Calculations on the gas-phase dissociative electron attachment e⁻ + GaH2(NHtBu) → GaH(NHtBu) + H⁻ with r²SCAN-D4//ωB97X-D3(BJ) (remark: not checked against measurements) yield a thermodynamic threshold energy at 0 K of 2.66 eV.